Simulation summary

OH-terminated α-cristobalite SiO2(101) with 4.9 single Si-OH groups per nm², band of the O-H stretch of weakly hydrogen-bonded OH bonded to Si (the lower in wavenumber of 2 such; one mode per cell) at the reacting site before the step O-H* + Hf(NEt2)4 → O-Hf(NEt2)3* + HNEt2, simulation cell of 1.6 nm² by r2SCAN+rVV10 (remark: such values missed their lab check in r2SCAN+rVV10; rough for a hydrogen-bonded group) => anharmonic vibrational frequency in the Morse approximation 3500 cm^-1